Calculated properties

| Compound | Symmetry | Case | Theory | Remark | Result | experiment |
|---|---|---|---|---|---|---|
| In2SnS (110) | I-42d, tetragonal | - | r2SCAN+rVV10 | - | γ_surf 0.50 J m-2 | - |
| Cu3(PO4)2 | P-1 | - | HSE06 | without scattering by spins | 300 K lattice thermal conductivity (LTC) along a from the Peierls–Boltzmann equation using HSE06 7.57 W/mK; phononic thermal conductivity κ_ph parallel to the crystallographic b axis at 300 K from the BTE at the HSE06 level 4.12 W/mK; lattice thermal conductivity along the c axis at 300 K (BTE, HSE06) 7.68 W/mK; Tr(κ_L)/3 of the isotope-pure crystal at 300 K from the phonon Boltzmann equation with HSE06 6.82 W/mK; maximum directional lattice thermal conductivity κ_lat at T = 300 K (BTE with HSE06 force constants) 10.05 W/mK | - |
| β-PtO2 | Pnnm, orthorhombic | - | r2SCAN, from the elastic constants | - | longitudinal sound velocity v_l (polycrystalline average) 5.61 km/s; polycrystalline transverse sound velocity 2.91 km/s; elastic Debye temperature 429 K | - |
| Mg2CdO3 | I4/mmm | - | r2SCAN+rVV10 | - | density 5.37 g/cm³; formation energy with respect to competing phases 122 meV per atom; cohesive energy per atom 4.58 eV atom⁻¹ | - |
| breyite (CaSiO3) | P-1, triclinic | - | Boltzmann equation in r2SCAN | - | r2SCAN BTE coherent share of κ_lat at 300 K 16.61 %; ratio of κ_L in the most conductive direction to that in the least conductive at 300 K (Boltzmann transport, r²SCAN) 1.58; lowest directional κ_L at 300 K (r2SCAN, phonon BTE) 2.33 W/mK; mean fractional phonon linewidth at T = 300 K from r²SCAN Boltzmann transport calculations 2.04 %; isotropic average of the lattice thermal conductivity at 300 K at the r2SCAN level 2.96 W/mK | thermal conductivity = 2.6 W/(m K) (wollastonite, ceramic) |
| CuHg2AlTe4 | I-4 | temperature: 300, bands: hse06, carriers: holes, doping: 19 | strained cells' levels (r2SCAN, without spin-orbit coupling) | - | deformation potential constant for holes 2.1 eV | - |
| YMg2Cr3S8 | R-3m, rhombohedral | - | HSE06 | - | theoretical direct gap E_g^dir 2.73 eV; theoretical electronic band gap E_g with SOC included 2.54 eV | - |
| Sr2Fe3O3Se2 | Pbam, orthorhombic | - | Meep, on r2SCAN with the gap of HSE06 | - | WGP extinction ratio at 248 nm 14.6 dB; wire-grid transmittance T at λ = 248 nm 61 % | - |
| Ag2HgSiSe4 | I-42m, tetragonal | - | a fit to the RPA's screening (on r2SCAN's bands) | - | inverse screening length μ 1.19 Å⁻¹ | - |
| YBiSe2 | R-3m, rhombohedral | - | Meep, on r2SCAN+rVV10 | - | WGP extinction ratio at 248 nm 17.8 dB; wire-grid transmittance T at λ = 248 nm 44 % | - |
| In4Te (110) | I4/m, tetragonal | - | r2SCAN+rVV10 | - | work function 3.99 eV | - |
| ErBiCl6 | Amm2, orthorhombic | - | r2SCAN+rVV10 | - | K_0 31 GPa | - |
| CaTiV(PO4)3 | R3c, rhombohedral | - | r2SCAN+U | - | density 3.05 g/cm³; formation energy with respect to competing phases -1 meV per atom | - |
| Bi4ZnO9 | P2/c, monoclinic | - | HSE06 | - | magnetization M 0.00 μB/atom | - |
| CaMg8Pd4 | I4/mmm, tetragonal | - | r2SCAN | - | ρ(300 K) for 8 nm × 8 nm wire (r2SCAN, SOC-corrected where applicable) 22.2 micro-ohm cm; r2SCAN Drude scattering time τ of electrons at 300 K, including any SOC correction 18.7 fs; Ziman resistivity ρ_e-ph at T = 77 K (r²SCAN plus SOC correction, if any) 1.40 micro-ohm cm; unscreened plasma frequency (r2SCAN, spin-orbit corrected where applicable) 5.49 eV; d ln ρ_e-ph/dT at T = 300 K (r2SCAN, SOC-corrected where applicable) 0.365 % per K; maximum-to-minimum directional resistivity ratio from r2SCAN with any spin-orbit coupling correction 2.05 | - |
| BaSr2Sn3O9 (201) | C2, monoclinic | - | r2SCAN+rVV10 | - | γ_surf 1.51 J m-2 | - |